Computed values

r2SCAN meta-GGA gives cubic spinel cadmium indate a CBM effective mass of 0.18 m₀. DFT-LDA gives rhombohedral ordered Mg0.4Cd0.2Zn0.4O (space group R3m) (-2% axial strain in the [11-20] direction) a CBM effective mass of 0.21 m₀. mBJ gives Sn3SiO8 (space group P2) a CBM effective mass of 0.28 m₀. DFT (PBE) predicts that LaCuS2 (space group P21/c) (+2% uniaxial strain along [010]) has a CBM effective mass of 0.48 m₀. DFT (PBE) predicts that ferroelectric lithium niobate (3 GPa) (remark: doubtful) has a CBM effective mass of 1.08 m₀. r2SCAN+D3(BJ) predicts that monoclinic AlCdClS2 (space group P2/m) (1.5 GPa) has a CBM effective mass of 0.30 m₀. DFT (PBEsol) predicts that monoclinic ordered Sn1.5Si1.5N4 (space group Pm) ((010) plane strained biaxially by +1.2%) has a CBM effective mass of 0.28 m₀. PBE+D3(BJ) gives BeBrCl (space group Ima2) (+2% uniaxial strain along [001]) a CBM effective mass of 0.41 m₀. DFT (PBEsol) gives CaC2-type barium peroxide (+3% uniaxial deformation along [110], cell otherwise fixed) a CBM effective mass of 0.55 m₀. DFT (PBE) predicts that cubic ordered Mg0.5Cd0.5Al2O4 (space group F-43m) (constrained to the MgZnAl4O8 lattice) has a CBM effective mass of 0.37 m₀. GFN1-xTB (tight binding) predicts that a 2D form of SSeW (uniaxial ε = +1% along the shortest lattice translation) has a CBM effective mass of 0.42 m₀. PBEsol+D3(BJ) predicts that a sheet of MoSTe (+1% uniaxial strain along a shortest lattice vector) (remark: doubtful) has a CBM effective mass of 0.63 m₀.